DFT results

formula	symmetry	system	theory	result
hexagonal CoUGe	No. 194	-	GGA-PBEsol	near-Fermi-level density of states (DOS, window half-width ≈ 0.2 eV) 1.472 states/eV per atom; DOS spin polarization near E$_{F}$ 53.15 %; largest on-site spin moment 1.163 μB
Al3SiCP2N	Cm	-	HSE06 hybrid DFT	computed energy band gap 0.7 eV
tetragonal CrUBa$_{2}$O$_{6}$	No. 123	P4/mmm order with 33% unlike pairs	MACE-MPA-0 (machine-learned potential)	volume per atom 15 Å³ per atom
C5H8Te3	C2/c	at 4 GPa	GW (G₀W₀@r2SCAN)	computed energy band gap 1.4 eV